Formula  Symmetry  Case  Theory  Remark  Result
Sn4As7N  R3, no. 146  -  r2SCAN+rVV10  -  N(E) within ~0.4 eV of E_F 0.287 states/eV per atom
InCuSiS4  I-4, no. 82  -  r²SCAN  -  static refractive index n(0) averaged over directions 2.494
Cd3SSe2  Immm, no. 71  -  HSE06  -  calculated band gap 0.4 eV
NbLuO4  P21/c, no. 14  -  PBEsol  -  bulk modulus B 189 GPa
Ta3Al5  Fmm2  -  HSE06  -  N(E) within ~0.2 eV of E_F 0.438 states/eV per atom
Al3Mo  P63/mmc, no. 194  -  PET-OMat-S (machine-learned potential)  -  lowest zone-center optical phonon frequency (negative if imaginary) -109.4 1/cm
ordered Ge0.25Si0.75  P2/m, no. 10  -  LDA  -  calculated band gap 0.2 eV
Ca5B3O9F  Cm, no. 8  +1.5% uniaxial strain along [010]  HSE06  -  calculated E_g (direct) 6.036 eV
ordered K0.5Rb0.5HF2  I422, no. 97  at 4 GPa  PET-MAD-S 1.6 (machine-learned potential)  -  atomic volume 13 Å³ per atom
ordered Cs0.25Rb0.25K0.5I  P2/m, no. 10  -  PBEsol  without LO-TO splitting  highest optical phonon frequency at Γ 112 1/cm
ZrSrSeO6  P312, no. 149  -  PBEsol  -  elastic stiffness c13 51.59 GPa; elastic stiffness c33 103.9 GPa; elastic stiffness c44 38.30 GPa; ν (Hill average) 0.308; aggregate compressional wave velocity V_P 5.764 km s⁻¹; transverse wave speed c_T in a polycrystalline solid 3.038 km s⁻¹
IrTeBr  P3m1, no. 156  -  PET-MAD-S 1.6+D3(BJ) (machine-learned potential)  -  bulk modulus B 40 GPa
BiOsBa2O6  R-3, no. 148  -  MACE-MPA-0 (machine-learned potential)  not the ground state; without LO-TO splitting  highest optical phonon frequency at Γ 664 1/cm
La4Se3O4  Amm2, no. 38  -2.4% biaxial strain in the (010) plane, other dimensions held  r²SCAN  -  total energy per atom referenced to zero strain 14.40 meV per atom; half-trace of the in-plane stress tensor (compression negative) -4.791 GPa
spinel In2CdO4  Fd-3m, no. 227  -2% biaxial strain in the (110) plane  r2SCAN+D3(BJ)-ATM  -  mean clamped-ion dielectric constant 4.336; static refractive index n(0) averaged over directions 2.082
Ru6HfTa  P4/mmm, no. 123  -  r2SCAN+SOC  -  atomic volume 15 Å³ per atom